Computed values

## ZrPt₃ [I4/mmm], lattice fixed to that of ZrAl₃
SevenNet-0 (machine-learned potential) results
incompressibility: 172 GPa

## Zr₃MnAl₃Si₂ [P6̄2m]
SevenNet-l3i5 (machine-learned potential) results
incompressibility: 122 GPa

## Ti₄P₅ [I4/m]
PET-OMAD-S (machine-learned potential) results
incompressibility: 85 GPa

## Ga₄Al₃As₃Sb₄ [R3m]
MACE-MPA-0 (machine-learned potential) results
incompressibility: 54 GPa

## LuNdO₂ [R3̄m]
SevenNet-0 (machine-learned potential) results
incompressibility: 113 GPa

## Ti2CoRuGe2 [Pmc21]
DFT (r2SCAN) results
incompressibility: 175 GPa

## Ta₂Ru₃CrN₆ [C2/m]
PET-OMat-S (machine-learned potential) results
incompressibility: 251 GPa

## CdGa2O4 [P-42m]
MACE-MPA-0 (machine-learned potential) results
incompressibility: 82 GPa

## WOs₂Ga [P4/mmm]
DFT (r2SCAN) results
incompressibility: 310 GPa

## Sr₂CaZr₃O₉ [Pm]
MACE-MPA-0 (machine-learned potential) results
incompressibility: 147 GPa

## KBiSn₂O₆ [R3]
DFT-PBEsol results
incompressibility: 125 GPa

## Pt₂GeSi₂ [P6₃/mmc]
MACE-MPA-0 (machine-learned potential) results
incompressibility: 156 GPa

## NbTa₂VC₃ [R3m]
PET-OMat-S (machine-learned potential) results
incompressibility: 248 GPa

## CdPb3S3Se [R3m]
SevenNet-l3i5 (machine-learned potential) results
incompressibility: 55 GPa

## Pt₁₀PbGe [Pmmm]
DFT-PBEsol results
incompressibility: 237 GPa

## CoCu [Pmma], at 20 GPa
EAM (force field) results
incompressibility: 242 GPa

## MgZrPdHg [F-43m]
PET-OMat-S (machine-learned potential) results
incompressibility: 100 GPa

## TiCoNiAl [P4₂22]
PET-OMat-S (machine-learned potential) results
incompressibility: 157 GPa

## CoAu₂Ni₂ [I4mm]
EAM (force field) results
incompressibility: 147 GPa

## LaLu5IrSe2 [Amm2]
DFT-PBEsol results
incompressibility: 66 GPa

## PdNi₅ [P6̄2m]
EAM (force field) results
incompressibility: 154 GPa

## CaCu₂In [R3̄m]
DFT-PBEsol results
incompressibility: 50 GPa

## Mg₂HgZnSeTe₃ [Pmm2]
PET-OMat-S (machine-learned potential) results
incompressibility: 37 GPa

## Pb₂Sn₃HgTe₆ [C2/m]
PET-MAD-S 1.6 (machine-learned potential) results
incompressibility: 38 GPa